Computed values

* trigonal TiTaN (space group P3m1), oxygen replacing nitrogen, 1 in every 9 substituted: r2SCAN density of states N(E) averaged over approximately E_F ± 0.4 eV 0.334 states/eV per atom
* triclinic Sr₂Pt₈Sb₅P₇ (space group P1): r2SCAN formation energy -0.8 eV per atom
* rhombohedral Ag₃TeSe₃Br (space group R3m): DSH theoretical VBM–CBM gap 2.1 eV
* (100) trirutile Ta₂VO₆ surface, 4.8-Å-thick slab: r2SCAN (remark: not the ground state) ionization energy 5.6 eV
* Ge4SSe3 (space group P21/m): rVV10 (remark: doubtful) electron effective mass m* 0.28 m₀
* Ba4Bi2S (space group I4/mmm): r2SCAN+SOC mean atomic volume 45 Å^3/atom
* orthorhombic Cu₂GeS₃ (space group Imm2): PBEsol density of states N(E) averaged over approximately E_F ± 0.2 eV 0.097 states/eV per atom
* monoclinic Ba₂ZnO₃ (space group C2/c), hydrogen replacing oxygen (site 1 of 4), 1 in every 12 substituted: vdW-DF energy of substitution 5.1 eV